Simulation summary

r2SCAN gives Sc8ZrTi9B36 (R-3m) a formation energy per atom of -1.02 eV/atom.
r2SCAN gives BaPd3Hg2 (Pmmm) (no spin) a formation energy per atom of -0.53 eV/atom.
r2SCAN+U gives Cr2CdSe4 spinel a formation energy per atom of -0.74 eV/atom.
r2SCANh gives Sn24ZrGe7O40 (P1, #1) a formation energy per atom of -1.51 eV/atom.